Simulation summary

hexagonal Nb2RhAl3 in P6_3/mmc / r²SCAN+SOC / enthalpy of formation: -0.68 eV per atom
orthorhombic Sc2Pt4SiGe in Amm2 / DFT (r2SCAN) / enthalpy of formation: -1.14 eV per atom
monoclinic CaSn2Se3 in C2/m / hybrid DFT (HSE06) (remark: doubtful: it includes the strain energy of another functional's geometry) / enthalpy of formation: -0.98 eV per atom
tetragonal Sc2HfIn3 in P4/mmm / MACE-MPA-0 (machine-learned potential) / enthalpy of formation: -0.34 eV per atom